Calculations on a neutral Sb-on-Ga antisite (site 5 of 5) in InGa5As5Sb (P3m1) (36-atom cell, from the pure elements) with LDA yield a formation energy of 1.95 eV. With GGA-PBEsol, we obtain for the NaO2(010) surface (Pnnm) (11.1 Å thick film) a density of states within about 0.2 eV of the Fermi level of 1.159 states/eV per atom. With PBE+D3(BJ), we obtain for C_{N} in Zn2NCl (P3m1) ((0001) biaxial strain ε∥ = +2% (ordered-cell indexing), 25% C) a lattice constant a of 3.513 Å, a lattice constant c of 6.484 Å, a mean distance from the doped site to its 4 nearest neighbours of 2.011 Å and a change in volume per atom of 1.288 %. With PBE+D3(BJ), we obtain for the (11-20) surface of Li5Al4 (P-3m1) (8.9 Å film) a calculated band gap of 0.00 eV.